Simulation summary

Crystal, Symmetry, System, Method, Remark, Result
CaNiGe(100) surface, P4/nmm, 6.2 Å film, HSE, -, calculated band gap 0.00 eV
PdNi5, P-62m, -, GGA-PBEsol, -, formation energy 0.06 eV per atom
Zr6IrTe2, P31m, "neutral Te vacancy, 27-atom cell, from the pure elements", HSE, doubtful: it includes the strain energy of another functional's geometry, formation energy 4.72 eV
ZnIn2MnO6, R3, "Pb substitutional on In (site 1 of 2), 1 in 8", AK13, -, net spin moment of the cell 11 μB; largest spin moment on one atom 2.988 μB
Pt2NiAl4, R-3m, -, r²SCAN, -, volume 14.8 Å³ per atom
FeGaGe(010) surface, Fddd, 6.4 Å film, GGA-PBEsol, -, density of states within about 0.2 eV of the Fermi level 0.798 states/eV per atom; spin polarisation near the Fermi level -38.02 %; largest spin moment on one atom 1.649 μB
IrNiSe4, C2/m, "two-dimensional crystal, 3 layers", rev-vdW-DF2, -, density of states within about 0.2 eV of the Fermi level 0.581 states/eV per atom
ordered Mg0.5Hg0.5Cu4P2, C2/m, -, SOGGA, doubtful: it includes the strain energy of another functional's geometry, formation energy -0.07 eV per atom
ordered Ga0.25Al0.75As, R3m, "neutral As vacancy (site 8 of 8), 48-atom cell", PBEsol+D3, "doubtful: the moment doesn't fit the electron count, so bands are partly filled on this k-mesh", net spin moment of the cell 0.755 μB; largest spin moment on one atom 0.214 μB
inverse spinel nickel aluminate, Imma, "neutral Al vacancy (4-fold site), 28-atom cell", WC, -, net spin moment of the cell 5 μB; largest spin moment on one atom 1.030 μB
Nb2S(100) surface, P4/nmm, 8.3 Å film, MVS, -, work function 4.16 eV
Sc3InO, R-3m, "S substitutional on O, 1 in 7", GGA-PBEsol, -, density of states within about 0.4 eV of the Fermi level 0.691 states/eV per atom
Au2Ag2Ga, C2/c, -, GGA-PBEsol, -, density of states within about 0.4 eV of the Fermi level 0.302 states/eV per atom
YCo4Ni8, C2/m, "neutral Ni vacancy (14-fold site), 26-atom cell", r2SCAN+rVV10, -, density of states within about 0.4 eV of the Fermi level 0.956 states/eV per atom; spin polarisation near the Fermi level -66.01 %; net spin moment of the cell 23.69 μB; largest spin moment on one atom 1.945 μB
Y4Ru2Ag(0001) surface, R-3m, 7.7 Å film, vdW-DF3-opt2, -, density of states within about 0.2 eV of the Fermi level 0.585 states/eV per atom
PtNi6Sn, P-6m2, "neutral Ni vacancy (site 2 of 2), 24-atom cell", r2SCAN+rVV10, -, density of states within about 0.4 eV of the Fermi level 1.063 states/eV per atom; spin polarisation near the Fermi level -53.74 %; net spin moment of the cell 9.633 μB; largest spin moment on one atom 0.618 μB
La2Cu3MnGe4, C222, "In substitutional on Ge (site 1 of 3), 1 in 12", r²SCAN, -, density of states within about 0.4 eV of the Fermi level 0.305 states/eV per atom; spin polarisation near the Fermi level 15.22 %; largest spin moment on one atom 3.969 μB
CuPtSb(110) surface, F-43m, 6.4 Å film, r2SCAN+SOC, -, work function 4.79 eV
Y2PdGa2, C2/m, "(010) surface, 4.3 Å film", r²SCAN, -, mean distance to the nearest neighbour 2.683 Å; distance between the film's outermost nuclei 2.698 Å; shortest distance between two atoms 2.453 Å
Ga3Al4P2As5, R3m, "neutral Ga interstitial, 56-atom cell, from the pure elements", HSE, doubtful: it includes the strain energy of another functional's geometry, formation energy 3.57 eV
Sr3GeO5, I4/mcm, "Ga substitutional on Ge, 1 in 4", r²SCAN, -, calculated widest gap near the Fermi level 3.748 eV; calculated gap between filled and empty levels 0.000 eV
Hf2NiCu3Ga2, P3m1, -, HSEsol, -, calculated band gap 0.00 eV
Zn2Ge3O8, C2/m, -, GGA-PBEsol, -, elastic Debye temperature 426.7 K
Ca3Ag2Zn, Cmmm, -, PET-OMat-S (machine-learned potential), -, volume 25.6 Å³ per atom
CsNiCl3-type cesium cadmium bromide, -, "neutral Cd vacancy, 30-atom cell", r²SCAN, -, net spin moment of the cell 1.997 μB; largest spin moment on one atom 0.164 μB
Hg5Se2Te3, I-4m2, "(100) surface, 4.5 Å film", HSE, -, calculated smallest direct gap 1.750 eV
Ga2Al3O8(100) surface, C2/m, 9.0 Å film, LDA, -, work function 7.16 eV
Si7C4Ge3, R3, -, PET-OMat-S (machine-learned potential), -, formation energy 0.14 eV per atom
Ti2Pt2Pd(100) surface, P4/mbm, 14.6 Å film, r2SCAN+SOC, -, work function 4.48 eV
CsBr2(110) surface, I4/mmm, 10.3 Å film, HSE, -, electron affinity 3.05 eV
Rb2NaP, P63/mmc, "neutral Na vacancy, 32-atom cell", LDA, -, net spin moment of the cell 1 μB; largest spin moment on one atom 0.260 μB
Ti7C3N4, R-3m, "B substitutional on N (site 2 of 2), 8.33% B", r2SCAN+rVV10, -, density of states within about 0.4 eV of the Fermi level 0.294 states/eV per atom